formula; case; method; remark; initial-state ΔBE(O 1s) vs. the O mean in the defect-free film [eV]; initial-state ΔBE(O 1s) vs. the same atom without the defect [eV]
amorphous InGaZnO4 with a low mass density of 4.75 g cm⁻³; "O atom (bonded to 2 Ga and 1 Zn; 3.00 Å from the defect) at an O vacancy holding two H (charge +2; as one H on metal and a hydroxyl; the missing O was bonded to 1 In, 1 Ga and 1 Zn; nearest metals Ga at 1.8 Å, In at 2.1 Å, Zn at 2.6 Å, Ga at 3.1 Å and Zn at 3.8 Å)"; r2SCAN; "not checked against measurements; a learned potential made the glass; without the cell's charged background, about 0.2 eV higher per unit of positive charge; with the core hole its sign may differ"; 0.77; 0.30